AgInO2 (01-12) covered by InGaO3 (10-12) by r2SCAN+rVV10 -> interface separation energy 1.88 J m⁻², shortest interatomic distance across the interface 2.09 Å, interface dipole 1.64 eV
FeNi (001) covered by Ni (100), lattice match 2 by r2SCAN+rVV10 -> interface separation energy 6.11 J m⁻², shortest interatomic distance across the interface 2.50 Å, V_CPD 0.200 eV
I-43m Li3NbO4(100) on I4/mmm Ba2SnO4(001) by r2SCAN+rVV10 -> interface separation energy 0.949 J m⁻², shortest interatomic distance across the interface 1.90 Å, interface dipole 1.49 eV
TlBr (110) covered by MoO3 (100) by r2SCAN+rVV10 -> interface separation energy 0.220 J m⁻², shortest interatomic distance across the interface 2.90 Å, interface dipole 0.459 eV